Within rev-vdW-DF2, the band of the Si-O stretch of OH bonded to Si (mixed with the bend of OH bonded to Si; the lower in wavenumber of 2 such; one mode per cell) at the reacting site after the step Hf-O-H* + SiH3(NiPr2) → Hf-O-SiH3* + HNiPr2 (earlier: HfCl4 binds at O-H and loses Cl as HCl, then H2O replaces the grafted group's Cl with OH, releasing HCl (three times)) on α-cristobalite SiO2(101) with 4.9 single silanols per nm² (1.6 nm² cell) (remark: the product may have lower forms) is found to have an average length of the stretching bonds of 1.629 angstrom.